Simulation summary

When the (110) face of β′-AuZn (film 6.7 angstroms in thickness) is calculated with WC, the electron work function is 4.77 eV.

We ran PET-OMat-S (machine-learned potential) on Li substituting for Sn in ScSnSe2I (I-4m2) (1 in 5) and found that its substitutional energy is -1.49 eV.

We ran GGA-PBE on the (010) face of MnNiP (Pnma, orthorhombic) (film 3.4 angstroms in thickness) and found that its total magnetic moment per atom is 1.16 μB/atom.

We ran GGA-PBEsol on the (100) surface of Co2GeSi (P21) (8.9 Å film) and found that its electron work function is 4.59 eV.

We ran GGA-PBEsol on a nanosheet of Sr2SbPSe6 (remark: doubtful) and found that its EA is 4.41 eV.

When Mn2IrCoGe2 (P-6m2, hexagonal) is calculated with RPBE, the density of electronic states g(E) within roughly 0.4 eV on either side of the Fermi level is 0.697 states/eV per atom, the spin polarisation in the vicinity of the Fermi level is -9.73 % and the max. atomic spin moment m_s is 2.902 μB.

When a neutral Ac vacancy (V_{Ac}) in AcH2 (Fm-3m, cubic) (cell size N_atoms = 48) is calculated with GGA-PBEsol, the density of electronic states g(E) within roughly 0.4 eV on either side of the Fermi level is 0.279 states/eV per atom.

When the (0001) surface of alpha-quartz SiO2 (P3221) (5.5 Å film) is calculated with GGA-PBEsol, the EA is 4.77 eV. Measurements on SiO2 (amorphous) find an electron affinity of 0.9 eV (298 K).

We ran PBE0@PBE on N substituting for O (4-fold site) in SnSiO4 (Cmmm) (6.25% N) and found that its calculated largest energy gap near the Fermi level is 4.027 eV, its calculated energy gap between occupied and unoccupied states is 4.027 eV, its total magnetization of the cell is 1 μB and its max. atomic spin moment m_s is 0.310 μB.

We ran SCAN on the (100) face of TaAs (I41md, tetragonal) (film 8.6 angstroms in thickness) and found that its electron work function is 4.90 eV.

We ran GGA-PBEsol on the (110) surface of L10 CoPt (P4/mmm) (3.8 Å film) and found that its electron work function is 5.29 eV.

When a neutral Se vacancy (V_{Se}) (site 1 of 4) in ordered Sn0.75Ge0.25Se2 (C2/m, monoclinic) (cell size N_atoms = 24) is calculated with PBE+D3(BJ), the density of electronic states g(E) within roughly 0.4 eV on either side of the Fermi level is 0.218 states/eV per atom.